Calculated properties

Compound, Symmetry, Method, Result
orthorhombic Cs₂Au₂ZrTe₄, "C222, no. 21", r2SCAN+rVV10 shifted to the HSE06 gap, refractive index at long wavelengths 2.69; electronic permittivity 7.26; refractive index at 589 nm 3.19; birefringence at long wavelengths 0.101; birefringence at 589 nm 0.106; onset of direct absorption at 1 per μm 2.22 eV
C8H24N7Ta, C2/m, r2SCAN+rVV10 shifted to the HSE06 gap, refractive index at long wavelengths 1.79; electronic permittivity 3.22; refractive index at 589 nm 1.86; birefringence at long wavelengths 0.179; birefringence at 589 nm 0.200; Abbe number 15
monoclinic Ba₄SbAsCl₂, "P2/m, no. 10", r2SCAN+rVV10 shifted to the HSE06 gap, refractive index at long wavelengths 2.47; electronic permittivity 6.11; refractive index at 589 nm 2.76; birefringence at long wavelengths 0.016; birefringence at 589 nm 0.228; onset of direct absorption at 1 per μm 1.52 eV
monoclinic Ca₂GeSe₄, "P2₁, no. 4", r2SCAN+rVV10 shifted to the HSE06 gap, refractive index at long wavelengths 2.47; electronic permittivity 6.10; refractive index at 589 nm 2.66; birefringence at long wavelengths 0.048; birefringence at 589 nm 0.063; onset of direct absorption at 1 per μm 2.77 eV
triclinic CdICl₂, "P-1, no. 2", r2SCAN+rVV10 shifted to the HSE06 gap, refractive index at long wavelengths 2.00; electronic permittivity 3.99; refractive index at 589 nm 2.04; birefringence at long wavelengths 0.489; birefringence at 589 nm 0.633; onset of direct absorption at 1 per μm 1.51 eV
triclinic C₂₇H₂₀Br₂O₃, "P1, no. 1", r2SCAN+rVV10 shifted to the HSE06 gap, refractive index at long wavelengths 1.78; electronic permittivity 3.18; refractive index at 589 nm 1.83; birefringence at long wavelengths 0.183; birefringence at 589 nm 0.207; Abbe number 22
monoclinic CsCuFe₂Cl₈, "C2/m, no. 12", r2SCAN+U+rVV10 shifted to the HSE06 gap, refractive index at long wavelengths 2.01; electronic permittivity 4.05; birefringence at long wavelengths 0.399; birefringence at 589 nm 0.667; onset of direct absorption at 1 per μm 1.65 eV; computed onset above band gap 0.00 eV
CdHf(BO3)2, R-3, r2SCAN shifted to the HSE06 gap, refractive index at long wavelengths 1.83; electronic permittivity 3.35; refractive index at 589 nm 1.85; birefringence at long wavelengths 0.074; birefringence at 589 nm 0.077; Abbe number 53
MgAlNpO6, P-31c, r2SCAN shifted to the HSE06 gap, refractive index at long wavelengths 2.18; electronic permittivity 4.74; refractive index at 589 nm 2.29; birefringence at long wavelengths 0.190; birefringence at 589 nm 0.199; onset of direct absorption at 1 per μm 2.82 eV
orthorhombic LaYO₃, -, r2SCAN shifted to the HSE06 gap, refractive index at long wavelengths 1.97; electronic permittivity 3.87; refractive index at 589 nm 2.00; birefringence at long wavelengths 0.050; birefringence at 589 nm 0.053; Abbe number 44
orthorhombic C₇H₄FeN₂O₆, "Pna2₁, no. 33", r2SCAN+rVV10 shifted to the HSE06 gap, refractive index at long wavelengths 1.86; electronic permittivity 3.45; refractive index at 589 nm 1.46; birefringence at long wavelengths 0.409; birefringence at 589 nm 0.278; onset of direct absorption at 1 per μm 1.82 eV
rhombohedral TlTc(SO₄)₂, "R-3, no. 148", r2SCAN shifted to the HSE06 gap, refractive index at long wavelengths 1.81; electronic permittivity 3.27; refractive index at 589 nm 1.85; birefringence at long wavelengths 0.029; birefringence at 589 nm 0.063; onset of direct absorption at 1 per μm 2.43 eV
triclinic C₁₂H₁₆F₄O₄, "P-1, no. 2", r2SCAN+rVV10 shifted to the HSE06 gap, refractive index at long wavelengths 1.56; electronic permittivity 2.43; refractive index at 589 nm 1.57; birefringence at long wavelengths 0.091; birefringence at 589 nm 0.096; Abbe number 75
triclinic CsCrP₂O₂Se₅, "P1, no. 1", r2SCAN+rVV10 shifted to the HSE06 gap, refractive index at long wavelengths 2.49; electronic permittivity 6.18; refractive index at 589 nm 3.00; birefringence at long wavelengths 0.559; birefringence at 589 nm 1.151; onset of direct absorption at 1 per μm 1.95 eV
trigonal CaLaPuO₆, "P-31c, no. 163", r2SCAN shifted to the HSE06 gap, refractive index at long wavelengths 2.15; electronic permittivity 4.62; refractive index at 589 nm 2.26; birefringence at long wavelengths 0.083; birefringence at 589 nm 0.090; Abbe number 13
orthorhombic KMnScTe₃, "Cmcm, no. 63", r2SCAN+rVV10 shifted to the HSE06 gap, refractive index at long wavelengths 2.73; electronic permittivity 7.47; refractive index at 589 nm 3.50; birefringence at long wavelengths 0.311; birefringence at 589 nm 0.876; onset of direct absorption at 1 per μm 2.03 eV